DFT results

HSE06 gives LaPt₃P (space group P4mm) (remark: without LO-TO splitting) an ω_max(Γ) of 399 cm-1.
HSE06 gives TaWAl (space group Fmm2) a DOS within ~0.2 eV of EF of 0.278 states/eV per atom.
r2SCAN predicts that Ba₂PdH₄ (space group I4/mmm) has an electron band mass of 0.64 mₑ.
PET-OMat-S (machine-learned potential) gives Ag₅Co (space group P4/mmm) an elastic constant C44 of 40.86 GPa, a frequency of the highest optical mode at Γ in the computed cell of 195.2 cm-1, a VRH Poisson's ratio of 0.363, a polycrystalline longitudinal sound velocity of 3.681 km s⁻¹, a vt (polycrystal) of 1.705 km s⁻¹ and a Debye temperature ΘD from the average sound velocity of 223.7 K.
r2SCAN+D3(BJ)-ATM gives NaAgLiRhH₆ (space group F-43m) an average high-frequency dielectric constant of 5.091, an orientationally averaged refractive index in the long-wavelength limit of 2.256 and an optical birefringence (extraordinary minus ordinary) of 0.000.
PET-MAD-S 1.6 (machine-learned potential) predicts that Ca₃Mg₂Al (space group P4/mmm) has a mean atomic volume of 29.6 A^3/atom.
rev-vdW-DF2 predicts that Zn₂CdHgS₄ (space group P-42m) has an electron band mass of 0.09 mₑ.
HSE06 predicts that Ta₂Mo (space group P4/mmm) has a mean atomic volume of 17.1 A^3/atom.